First-principles data

r2SCAN+rVV10 with HSE06 band edges gives Ta(110) on LiF(001) (rock salt structure) an electron barrier of 4.87 eV.
r2SCAN+rVV10 predicts that I-42d CdGeAs2(101) on I-42d ZnSnAs2(101), fit 2 has a work of separation of 1.48 J/m², a shortest distance across of 2.45 Å and an interface dipole of -0.16 eV.
r2SCAN+rVV10 with HSE06 band edges gives PdCu3(100) on Y2Ti2O7(100) (remark: this method failed a lab check: a barrier's change between two metals on one substrate) an electron barrier of 1.40 eV and a hole barrier of 3.10 eV.
r2SCAN with HSE06 band edges predicts that MgIr2 on top of Si(110) (remark: this method failed its lab check) has an electron barrier of 0.65 eV and a hole barrier of 0.47 eV.
r2SCAN with HSE06 band edges predicts that ZrMo2 on top of InAlAs2(110) (remark: this method failed its lab check) has an electron barrier of 0.47 eV and a hole barrier of 0.89 eV.
r2SCAN with HSE06 band edges gives LaS on top of GaN(000-1) (remark: this method failed its lab check) an electron barrier of 1.36 eV and a hole barrier of 1.79 eV.
r2SCAN+rVV10 gives the Al(100)/TaN(11-20) (P-62m) interface a shortest distance across of 1.91 Å.
r2SCAN+rVV10 with HSE06 band edges gives ErSb(100) on Zr3GeO8(001) (remark: this method failed a lab check: a barrier's change between two metals on one substrate; 4f levels left out) an electron barrier of 1.36 eV and a hole barrier of 4.35 eV.